DFT results

1. ferroelectric LiO₃Ta, gadolinium atom occupying a tantalum lattice site (Gd_Ta): DD-RSH-CAM dNN(Gd–O) at q = -2 2.18 Å, Gd dopant offset from the lattice site at q = -2 0.05 Å